First-principles data

Within LC-ωPBE-D3(BJ)/SMD//B3LYP-D4, the aqueous cleavage of the Ge-O bond of GeH2(GeH3)-OH (a cluster model of germanium) by F⁻ (associative pathway, 3 additional explicit waters, etchant concentration 1 mol/L) (remark: this method missed its lab check; rough, as its top isn't a saddle) is found to have a Gibbs energy barrier at 25 °C (largest rise from the reactants or any minimum reached first) of 82.4 kJ/mol and a log10 of the Eyring rate per bond in s⁻¹ (25 °C, 1 mol/L of etchant) of -1.6.